Simulation summary

gas-phase reaction InH2(iBu) → InH + isobutane by transition-state theory on PBE0-D3(BJ) (remark: not checked against measurements) -> base-10 logarithm of the high-pressure limiting rate constant (in s⁻¹) at 200 °C -9.5, base-10 logarithm of the high-pressure limiting rate constant (in s⁻¹) at 300 °C -5.5, base-10 logarithm of the high-pressure limiting rate constant (in s⁻¹) at 400 °C -2.6
initially bare amorphous InGaZnO4 surface after substitution of 2 Br for each of 3.4 O atoms per nm², removal of one surface atom as GaBr3(g), 1.16 nm² cell by RPBE//r²SCAN+rVV10 (remark: not checked against measurements; a rebuilt layer, which a real surface needn't reach; an upper bound; one patch of a glass that a learned potential made) -> ΔE_rem (minimum over sites found, any ligands supplied by the surface) 0.56 eV
monoclinic HfO2 (P21/c), N on O's site next to Si on Hf's site, charge 0, spin 1/2, on the O site with 4 Hf at a mean 2.20 Å, about C1 symmetry, nucleus: Si with 3 O at 1.65 to 1.71 Å and 1 N at 1.77 Å, part of the defect, 1.77 Å from the atom with the most spin by HSE06 hybrid DFT (remark: this charge is never the stable one; the isotropic part lacks core polarization) -> ²⁹Si A-tensor principal component of least magnitude 38.5 MHz, intermediate-magnitude principal value of the ²⁹Si hyperfine tensor 39.6 MHz, largest-magnitude principal value of the ²⁹Si hyperfine tensor 41.9 MHz
Sc-doped wurtzite GaN with Sc on 16.7% of cation sites, confined to alternate (0001) planes, stress-free, Ga40Sc8N48 cell, single domain by r²SCAN+rVV10 (remark: this method missed its lab check) -> piezoelectric coefficient d33 4.9 pm/V, piezoelectric coefficient d31 -2.2 pm/V, piezoelectric coefficient d15 -3.8 pm/V, d33,f (clamped film, along c) 3.36 pm/V
Zn-V co-doped h-BN-like AlN (33.3% Zn, 16.7% V of cation sites), constrained to be planar, stress-free, one quasi-random Al24Zn16V8N48 cell by r²SCAN+rVV10 -> mean Bader net atomic charge on aluminum 2.52 e, mean Bader net atomic charge on vanadium 2.00 e, mean Bader net atomic charge on zinc 1.16 e, mean Bader net atomic charge on nitrogen -1.98 e
lone Ti atom on a free-standing graphene membrane with a divacancy, 4 of its perimeter carbon atoms being replaced by O by rev-vdW-DF2 on r²SCAN+rVV10 geometries (remark: the same calculation in r2SCAN+rVV10 missed its lab check; a lower state that displaces an atom of the sheet isn't counted) -> maximum binding energy over all sites, relative to the free atom (positive = bound) 4.52 eV, energy relative to an adatom on the pristine sheet at its deepest site -2.75 eV
[1-100] symmetric tilt grain boundary with (11-22) boundary plane in hcp Ti by RPBE (remark: not checked against measurements; the work of separation may be too high; may depend on the cell's size; the boundary is a wide layer) -> work of separation of the interface 3.64 J m-2
α-gallium oxide (R-3c, rhombohedral), substitutional yttrium impurity at the gallium site, neutral, 1e20 defects/cm³ by r²SCAN + T-matrix and Boltzmann transport (remark: this method missed its lab check) -> average inverse relaxation time for phonon-defect scattering at 1.5 THz (mass term only) 0.020 ns⁻¹, average inverse relaxation time for phonon-defect scattering at 2 THz (mass term only) 0.074 ns⁻¹, average inverse relaxation time for phonon-defect scattering at 3 THz (mass term only) 0.66 ns⁻¹, average inverse relaxation time for phonon-defect scattering at 4 THz (mass term only) 4.8 ns⁻¹, average inverse relaxation time for phonon-defect scattering at 6 THz (mass term only) 5.6 ns⁻¹, average inverse relaxation time for phonon-defect scattering at 8 THz (mass term only) 6.7 ns⁻¹